{"formula": "gahnite (ZnAl2O4)", "xc": "HSE06 hybrid DFT", "calculated direct band gap [eV]": 5.951, "mh* (harmonic average over directions) [mₑ]": 0.927}
{"formula": "tetragonal Sr2HFBr2", "sg": "#115", "case": "at the lattice parameters of Ba2HFBr2", "xc": "MVS", "calculated direct band gap [eV]": 5.103}
{"formula": "monoclinic La2Si2O7", "sg": "#4", "xc": "DD-RSH-CAM+SOC", "calculated direct band gap [eV]": 6.646}
{"formula": "monoclinic ordered Cd0.25Hg0.25Zn0.5Te", "sg": "#6", "xc": "evGW@r2SCAN", "calculated direct band gap [eV]": 1.639}